Task: estimate the HSE06 ΔSCF on r²SCAN+rVV10 geometries result for a Cl atom (bonded to Mo, and to Hf of the surface; Cl-Mo 2.60 Å, Cl-surface Hf 2.65 Å) of intact adsorbed MoOCl4 on bare monoclinic-phase HfO2 (-111) substrate (adsorbate coverage of 0.76 per nm²) (remark: its lab check passed, but had no case like this).
Answer: Cl 2p3/2 binding energy (referenced to the vacuum level of the adsorbate-free surface, calibrated to one measured line) 203.81 eV

Task: estimate the r²SCAN ΔSCF on r²SCAN+rVV10 geometries result for a Cl atom (bonded to Mo; accepting 2 H bonds from O; one of 4 alike) of intact adsorbed MoCl5 on amorphous Al2O3 with a surface OH density of 7.2 nm⁻² (adsorbate coverage of 0.90 per nm²) (remark: its lab check passed, but had no case like this; one small patch, and a learned potential made the glass; the surface is metastable, as it has a lower form).
Answer: Cl 2p3/2 binding energy (referenced to the vacuum level of the adsorbate-free surface, calibrated to one measured line) 203.77 eV

Q: What does RPBE ΔSCF on r²SCAN+rVV10 geometries give for a Cl atom (bonded to Si) of intact adsorbed SiMe2Cl2 on pristine Ir(111) (adsorbate coverage of 0.98 per nm²) (remark: its lab check passed, but had no case like this; at best metastable, as a reacted form is lower; the hole is probably overscreened in this small cell; a charge-transfer final state, so the main line may lie higher)?
A: The EB(Cl 2p3/2) (EF = 0, calibrated to one experimental line) is 199.87 eV.

Task: estimate the HSE06 ΔSCF on r²SCAN+rVV10 geometries result for a Cl atom (bonded to Al; accepting an H bond from O; one of 3 alike) of intact adsorbed AlCl3 on hydroxylated (001) surface of anatase TiO2 with 4.7 terminal OH groups per nm² (adsorbate coverage of 0.78 per nm²) (remark: its lab check passed, but had no case like this; the real surface's full reconstruction is left out).
Answer: Cl 2p3/2 binding energy (referenced to the vacuum level of the adsorbate-free surface, calibrated to one measured line) 204.38 eV

Q: What does r²SCAN ΔSCF on r²SCAN+rVV10 geometries give for a Cl atom (in BCl2; bonded to B, and to Cu of the surface) of the adsorbed product of the step BCl3 → BCl2* + Cl* on pristine Cu(111) (adsorbate coverage of 1.14 per nm²) (remark: its lab check passed, but had no case like this; the product may have lower forms)?
A: The EB(Cl 2p3/2) (EF = 0, calibrated to one experimental line) is 199.09 eV.

Task: estimate the HSE06 ΔSCF on r²SCAN+rVV10 geometries result for a Cl atom (bonded to In; one of 3 alike) of intact adsorbed InCl3 on (101) surface of α-cristobalite SiO2 bearing 2.4 trimethylsiloxy and 2.4 OH groups per square nanometer (adsorbate coverage of 0.61 per nm²) (remark: its lab check passed, but had no case like this; one of several forms of this termination).
Answer: Cl 2p3/2 binding energy (referenced to the vacuum level of the adsorbate-free surface, calibrated to one measured line) 203.99 eV

Q: What does r²SCAN ΔSCF on r²SCAN+rVV10 geometries give for a Cl atom (in BCl2; bonded to B; accepting 2 H bonds from N; one of 2 alike) of the adsorbed product of the step N-H* + BCl3 → N-BCl2* + HCl on TiN(111) with NH adsorbed at 100% of the lattice positions that the next N atoms would occupy (adsorbate coverage of 1.08 per nm²) (remark: its lab check passed, but had no case like this; an idealized termination; the product may have lower forms; the hole is probably overscreened in this small cell)?
A: The EB(Cl 2p3/2) (EF = 0, calibrated to one experimental line) is 200.28 eV.

Task: estimate the PBEsol ΔSCF on r²SCAN+rVV10 geometries result for a Cl atom (bonded to 2 Ga of the surface) of reacted Si2Cl6 (split into Cl4Si2 (on Ga and N) and 2 × Cl (on Ga)) on bare GaN(10-10) (coverage 1.01 per nm²) (remark: its lab check passed, but had no case like this; other products may be lower).
Answer: Cl 2p3/2 binding energy (referenced to the vacuum level of the adsorbate-free surface, calibrated to one measured line) 204.03 eV

Task: estimate the r²SCAN ΔSCF on r²SCAN+rVV10 geometries result for a Cl atom (bonded to Zr; one of 4 alike) of intact adsorbed ZrCl4 on NH2/H-terminated AlN(10-10) (one NH2 on each top-layer Al, one H on each top-layer N) (adsorbate coverage of 1.08 per nm²) (remark: its lab check passed, but had no case like this).
Answer: Cl 2p3/2 binding energy (referenced to the vacuum level of the adsorbate-free surface, calibrated to one measured line) 202.49 eV

Q: What does r²SCAN ΔSCF on r²SCAN+rVV10 geometries give for a Cl atom (in BCl2; bonded to B, and to Pt of the surface) of the adsorbed product of the step BCl3 → BCl2* + Cl* on pristine Pt(111) (adsorbate coverage of 0.94 per nm²) (remark: its lab check passed, but had no case like this; the program warned about the relaxation's electronic state; the product may have lower forms)?
A: The EB(Cl 2p3/2) (EF = 0, calibrated to one experimental line) is 198.47 eV.

Q: What does r²SCAN ΔSCF on r²SCAN+rVV10 geometries give for a Cl atom (bonded to Ga of the surface) of reacted SiH2Cl2 (split into ClH2Si (on As) and Cl (on Ga)) on clean (110) surface of In0.5Ga0.5As (adsorbate coverage of 0.69 per nm²) (remark: its lab check passed, but had no case like this; the alloy is an ordered stand-in; other products may be lower)?
A: The Cl 2p3/2 binding energy (referenced to the vacuum level of the adsorbate-free surface, calibrated to one measured line) is 202.78 eV.

Task: estimate the PBEsol ΔSCF on r²SCAN+rVV10 geometries result for a surface Cl atom (bonded to Si; 1.9 Å below the adsorbate-free surface's top heavy atom) beside intact adsorbed RuO4 on Si0.5Ge0.5(100)-(2×1), with one Cl on each dimer atom (coverage 0.82 per nm²) (remark: its lab check passed, but had no case like this; one random arrangement of the alloy; at best metastable, as a reacted form is lower; a bond of the surface opens).
Answer: Cl 2p3/2 binding energy (referenced to the vacuum level of the adsorbate-free surface, calibrated to one measured line) 204.85 eV

Q: What does PBEsol ΔSCF on r²SCAN+rVV10 geometries give for a Cl atom (in Cl4W; bonded to W, and to Ru of the surface) of reacted WCl6 (split into Cl4W (on O and Ru) and 2 × Cl (on Ru)) on O-precovered Ru(0001) (0.25 ML, hcp sites, 2×2) (adsorbate coverage of 0.99 per nm²) (remark: its lab check passed, but had no case like this; other products may be lower)?
A: The EB(Cl 2p3/2) (EF = 0, calibrated to one experimental line) is 199.17 eV.

Q: What does PBEsol ΔSCF on r²SCAN+rVV10 geometries give for a Cl atom (bonded to Si) of intact adsorbed SiMeCl3 on pristine Rh(111) (adsorbate coverage of 1.01 per nm²) (remark: its lab check passed, but had no case like this; at best metastable, as a reacted form is lower; the hole is probably overscreened in this small cell; a charge-transfer final state, so the main line may lie higher)?
A: The EB(Cl 2p3/2) (EF = 0, calibrated to one experimental line) is 200.33 eV.

Task: estimate the PBEsol ΔSCF on r²SCAN+rVV10 geometries result for a Cl atom (bonded to 2 Zn of the surface) of reacted MoO2Cl2 (split into ClMoO2 (on O and Zn) and Cl (on Zn)) on bare wurtzite ZnO(10-10) surface (adsorbate coverage of 0.75 per nm²) (remark: its lab check passed, but had no case like this; other products may be lower).
Answer: Cl 2p3/2 binding energy (referenced to the vacuum level of the adsorbate-free surface, calibrated to one measured line) 203.65 eV

Q: What does PBEsol ΔSCF on r²SCAN+rVV10 geometries give for a Cl atom (bonded to 3 Y of the surface) of reacted SiMe3Cl (split into C3H9Si (on O) and Cl (on Y)) on surface-hydroxylated bixbyite-structured Y2O3(111) bearing 3.1 bridge-bonded OH per nm² (adsorbate coverage of 0.52 per nm²) (remark: its lab check passed, but had no case like this; other products may be lower)?
A: The Cl 2p3/2 binding energy (referenced to the vacuum level of the adsorbate-free surface, calibrated to one measured line) is 202.33 eV.

Task: estimate the HSE06 ΔSCF on r²SCAN+rVV10 geometries result for a Cl atom (in ClHInO; bonded to In; accepting an H bond from O) of the adsorbed product of the step O-InCl2* + H2O → O-InCl(OH)* + HCl (earlier: InCl3 monomer binds at O-H and loses Cl as HCl) on amorphous InGaZnO4 with a surface OH density of 6.9 nm⁻² (adsorbate coverage of 0.86 per nm²) (remark: its lab check passed, but had no case like this; one small patch, and a learned potential made the glass; the surface is metastable, as it has a lower form; the product may have lower forms).
Answer: Cl 2p3/2 binding energy (referenced to the vacuum level of the adsorbate-free surface, calibrated to one measured line) 203.57 eV

Task: estimate the HSE06 ΔSCF on r²SCAN+rVV10 geometries result for a Cl atom (bonded to Si, and to Zr of the surface; one of 2 alike) of intact adsorbed SiHCl3 on hydroxylated monoclinic ZrO2(-111) surface (4.5 bridging OH/nm²) (adsorbate coverage of 0.75 per nm²) (remark: its lab check passed, but had no case like this; at best metastable, as a reacted form is lower; a bond of the surface opens).
Answer: Cl 2p3/2 binding energy (referenced to the vacuum level of the adsorbate-free surface, calibrated to one measured line) 203.26 eV

Task: estimate the PBEsol ΔSCF on r²SCAN+rVV10 geometries result for a Cl atom (bonded to Hf, and to Si of the surface; one of 2 alike) of intact adsorbed HfCl4 on clean (10-10) surface of β-Si3N4 (adsorbate coverage of 0.76 per nm²) (remark: its lab check passed, but had no case like this; partly dissociated, with a bond stretched by over 18%; at best metastable, as a reacted form is lower).
Answer: Cl 2p3/2 binding energy (referenced to the vacuum level of the adsorbate-free surface, calibrated to one measured line) 206.18 eV

Task: estimate the RPBE ΔSCF on r²SCAN+rVV10 geometries result for a Cl atom (in Cl5Si2; bonded to Si; one of 4 alike) of reacted Si2Cl6 (split into Cl5Si2 (on Al) and Cl (on Al)) on bare Al(111) (coverage 0.91 per nm²) (remark: its lab check passed, but had no case like this; other products may be lower; a charge-transfer final state, so the main line may lie higher).
Answer: EB(Cl 2p3/2) (EF = 0, calibrated to one experimental line) 199.87 eV

Task: estimate the HSE06 ΔSCF on r²SCAN+rVV10 geometries result for a Cl atom (in ClH2Si; bonded to Si; accepting an H bond from O) of reacted SiH2Cl2 (split into ClH2Si (on O) and Cl (on Ta)) on amorphous Ta2O5 with a surface OH density of 4.7 nm⁻² (adsorbate coverage of 0.79 per nm²) (remark: its lab check passed, but had no case like this; one small patch, and a learned potential made the glass; the surface is metastable, as it has a lower form; other products may be lower).
Answer: Cl 2p3/2 binding energy (referenced to the vacuum level of the adsorbate-free surface, calibrated to one measured line) 204.72 eV

Task: estimate the RPBE ΔSCF on r²SCAN+rVV10 geometries result for a Cl atom (bonded to Si and Co of the surface) of reacted WOCl4 (split into Cl2OW (on Co and Si), Cl (on Si) and Cl (on Co and Si)) on adsorbate-free CoSi2(111) cut to expose an intact Si-Co-Si sandwich layer (adsorbate coverage of 0.91 per nm²) (remark: its lab check passed, but had no case like this; other products may be lower).
Answer: EB(Cl 2p3/2) (EF = 0, calibrated to one experimental line) 198.73 eV

Task: estimate the PBEsol ΔSCF on r²SCAN+rVV10 geometries result for a Cl atom (in AlClHO; bonded to Al; accepting an H bond from O) of the adsorbed product of the step O-AlCl2* + H2O → O-AlCl(OH)* + HCl (earlier: AlCl3 monomer binds at O-H and loses Cl as HCl) on hydroxylated h-La2O3(0001) with 10.0 OH nm⁻² (adsorbate coverage of 0.83 per nm²) (remark: its lab check passed, but had no case like this; one of several forms of this termination; the surface is metastable, as it has a lower form; the product may have lower forms; a little less sure, as it converged slowly).
Answer: Cl 2p3/2 binding energy (referenced to the vacuum level of the adsorbate-free surface, calibrated to one measured line) 202.99 eV

Task: estimate the HSE06 ΔSCF on r²SCAN+rVV10 geometries result for a Cl atom (in Cl3Hf; bonded to Hf, and to In of the surface) of reacted HfCl4 (split into Cl3Hf (on In and O) and Cl (on In)) on surface-hydroxylated bixbyite-structured In2O3(111) bearing 3.4 bridge-bonded OH per nm² (adsorbate coverage of 0.56 per nm²) (remark: its lab check passed, but had no case like this; other products may be lower).
Answer: Cl 2p3/2 binding energy (referenced to the vacuum level of the adsorbate-free surface, calibrated to one measured line) 202.69 eV